Within r2SCAN+rVV10, P1 Pb1 S4 Tl1 (space group Pnma, no. 62) is found to have an electron density-of-states effective mass of 0.52 m0, a conduction band effective density of states Nc at room temperature of 9.4e+18 cm^-3, an energy distance from the lowest conduction band to the next of 0.06 eV, an effective mass of a hole (m*h) of 1.5 m0, a DOS effective mass m*_DOS (holes) of 3.9 m0 and a valence-band effective DOS at room temperature of 2e+20 cm^-3.
Within DFT (r2SCAN), K2Pt(NO2)4Br2 (space group P21/c) is found to have an electron density-of-states effective mass of 4.1 m0, a conduction band effective density of states Nc at room temperature of 2.1e+20 cm^-3, an energy distance from the lowest conduction band to the next of 0.00 eV, an effective mass of a hole (m*h) of 3.1 m0, a DOS effective mass m*_DOS (holes) of 6.1 m0 and a valence-band effective DOS at room temperature of 3.8e+20 cm^-3.
Within r2SCAN+U, MnF2 (space group Fm-3m) is found to have an electron density-of-states effective mass of 0.49 m0, a conduction band effective density of states Nc at room temperature of 8.5e+18 cm^-3, an energy difference from the first conduction band to the next with the same spin of 1.52 eV, an effective mass of a hole (m*h) of 7.0 m0, a DOS effective mass m*_DOS (holes) of 6.5 m0 and a valence-band effective DOS at room temperature of 4.2e+20 cm^-3.
calcium pyroniobate (Ca2Nb2O7) (space group Cmc2_1, no. 36) was studied in DFT (r2SCAN), where its electron density-of-states effective mass equals 2.6 m0, its conduction band effective density of states Nc at room temperature equals 1e+20 cm^-3, its energy distance from the lowest conduction band to the next equals 0.02 eV, its effective mass of a hole (m*h) equals 2.8 m0, its DOS effective mass m*_DOS (holes) equals 5.2 m0 and its valence-band effective DOS at room temperature equals 3e+20 cm^-3.
B2 Ba1 Cd1 O5 (space group C2, no. 5) was studied in DFT (r2SCAN), where its electron density-of-states effective mass equals 0.56 m0, its conduction band effective density of states Nc at room temperature equals 1e+19 cm^-3, its energy distance from the lowest conduction band to the next equals 2.66 eV, its effective mass of a hole (m*h) equals 3.4 m0, its DOS effective mass m*_DOS (holes) equals 5.4 m0 and its valence-band effective DOS at room temperature equals 3.2e+20 cm^-3.
Within DFT (r2SCAN), BaPa(PO4)2 (space group C2/c) is found to have an electron density-of-states effective mass of 37 m0, a conduction band effective density of states Nc at room temperature of 5.7e+21 cm^-3, an energy difference from the first conduction band to the next with the same spin of 0.00 eV, a DOS effective mass m*_DOS (holes) of 30 m0 and a valence-band effective DOS at room temperature of 4e+21 cm^-3.
C10H11AuIN3 (space group P-1, no. 2) was studied in r2SCAN+rVV10, where its electron density-of-states effective mass equals 4.8 m0, its conduction band effective density of states Nc at room temperature equals 2.6e+20 cm^-3, its energy distance from the lowest conduction band to the next equals 0.32 eV, its effective mass of a hole (m*h) equals 0.84 m0, its DOS effective mass m*_DOS (holes) equals 3.0 m0 and its valence-band effective DOS at room temperature equals 1.3e+20 cm^-3.
C5H5NO2 (space group P2_12_12_1, no. 19) was studied in r2SCAN+rVV10, where its electron density-of-states effective mass equals 9.4 m0, its conduction band effective density of states Nc at room temperature equals 7.2e+20 cm^-3, its energy distance from the lowest conduction band to the next equals 0.00 eV, its effective mass of a hole (m*h) equals 11 m0, its DOS effective mass m*_DOS (holes) equals 21 m0 and its valence-band effective DOS at room temperature equals 2.3e+21 cm^-3.
aragonite-type strontium carbonate was studied in DFT (r2SCAN), where its electron density-of-states effective mass equals 1.0 m0, its conduction band effective density of states Nc at room temperature equals 2.6e+19 cm^-3, its energy distance from the lowest conduction band to the next equals 0.64 eV, its effective mass of a hole (m*h) equals 2.4 m0, its DOS effective mass m*_DOS (holes) equals 5.7 m0 and its valence-band effective DOS at room temperature equals 3.4e+20 cm^-3.
Cd1 Nd6 S14 Si2 (space group P3, no. 143) was studied in DFT (r2SCAN), where its electron density-of-states effective mass equals 1.4 m0, its conduction band effective density of states Nc at room temperature equals 4.3e+19 cm^-3, its energy distance from the lowest conduction band to the next equals 0.50 eV, its effective mass of a hole (m*h) equals 2.6 m0, its DOS effective mass m*_DOS (holes) equals 4.9 m0 and its valence-band effective DOS at room temperature equals 2.7e+20 cm^-3.
Cl6 Cs2 Ge1 Pb1 (space group Fm-3m, no. 225) was studied in r2SCAN+rVV10, where its electron density-of-states effective mass equals 0.93 m0, its conduction band effective density of states Nc at room temperature equals 2.3e+19 cm^-3, its energy distance from the lowest conduction band to the next equals 0.00 eV, its effective mass of a hole (m*h) equals 0.15 m0, its DOS effective mass m*_DOS (holes) equals 0.15 m0 and its valence-band effective DOS at room temperature equals 1.4e+18 cm^-3.
Bi1 Ca1 O6 Sb1 (space group P-31c, no. 163) was studied in DFT (r2SCAN), where its electron density-of-states effective mass equals 0.48 m0, its conduction band effective density of states Nc at room temperature equals 8.2e+18 cm^-3, its energy distance from the lowest conduction band to the next equals 0.58 eV, its effective mass of a hole (m*h) equals 5.0 m0, its DOS effective mass m*_DOS (holes) equals 8.1 m0 and its valence-band effective DOS at room temperature equals 5.7e+20 cm^-3.
Within r2SCAN+rVV10, AgMgGaSe3 (space group Cm) is found to have an electron density-of-states effective mass of 0.15 m0, a conduction band effective density of states Nc at room temperature of 1.5e+18 cm^-3, an energy distance from the lowest conduction band to the next of 1.95 eV, an effective mass of a hole (m*h) of 0.81 m0, a DOS effective mass m*_DOS (holes) of 1.9 m0 and a valence-band effective DOS at room temperature of 6.3e+19 cm^-3.
Within DFT (r2SCAN), Ca1 Cs1 F6 Rh1 (space group Imma, no. 74) is found to have an electron density-of-states effective mass of 4.4 m0, a conduction band effective density of states Nc at room temperature of 2.3e+20 cm^-3, an energy distance from the lowest conduction band to the next of 1.05 eV, an effective mass of a hole (m*h) of 4.7 m0, a DOS effective mass m*_DOS (holes) of 7.7 m0 and a valence-band effective DOS at room temperature of 5.4e+20 cm^-3.
Within r2SCAN+rVV10, C14H16N2NiO6 (space group P21/c) is found to have an electron density-of-states effective mass of 3.0 m0, a conduction band effective density of states Nc at room temperature of 1.3e+20 cm^-3, an energy difference from the first conduction band to the next with the same spin of 0.00 eV, a separation between the spin-up and spin-down conduction band minima of 0.01 eV, an effective mass of a hole (m*h) of 17 m0 and a DOS effective mass m*_DOS (holes) of 9.4 m0.
Within r2SCAN+rVV10, C10H8N2 (space group P2_1/c, no. 14) is found to have an electron density-of-states effective mass of 4.6 m0, a conduction band effective density of states Nc at room temperature of 2.5e+20 cm^-3, an energy distance from the lowest conduction band to the next of 0.00 eV, an effective mass of a hole (m*h) of 4.6 m0, a DOS effective mass m*_DOS (holes) of 5.3 m0 and a valence-band effective DOS at room temperature of 3.1e+20 cm^-3.